| compound | symmetry | case | functional | volume [Å^3/atom] |
|---|---|---|---|---|
| Co4Li2ScTa | R-3m | - | PBE | 12.8 |
| ordered Sr0.5Ca0.5RuO3 | I-42m | +3% uniaxial strain parallel to [100] | PBE | 12.2 |
| ordered SnS1.5Se0.5 | Pm | - | r2SCAN+rVV10 | 23.9 |
| Ni2O4Zn | Imma | - | PBEsol | 9.7 |
| ordered Mg0.25Cd0.5Zn0.25Te | Cm | - | MACE-MPA-0+D3(BJ) (machine-learned potential) | 32.9 |
| O4TiW | Pmmm | +3% (100) biaxial strain | r²SCAN | 11.3 |
| ordered Mg0.5Zn0.5GeO3 | R3 | -1.6% uniaxial strain parallel to [11-20] | rigid-ion Morse (force field) | 9.8 |
| ZrRuGe2Si2 | C2 | -2% uniaxial strain along [010] | MACE-MPA-0 (machine-learned potential) | 15.5 |